According to r2SCAN+rVV10, the etch step *CuCl + *Cl → CuCl2(g) (the Cu is an adatom, and takes Cl from the terrace) on Cu(111) with 4.6 Cl per nm² on its terrace (0.88 nm² cell) has a QTAIM charge of the reacting Cl atom in the transition state of -0.55 e.

At the r2SCAN+rVV10 level, the reaction MoO2Cl2 → MoO2Cl* + Cl* at a full inhibitor layer of acetylacetone (enol) (bound by Hacac → C5H7O2* + ½ H2; 3.3 per nm²) on bare (110) face of molybdenum (slab cell with a surface area of 1.54 nm²) (remark: an unconfirmed saddle) shows a Bader net atomic charge of the reacting Cl at the saddle point of -0.60 e.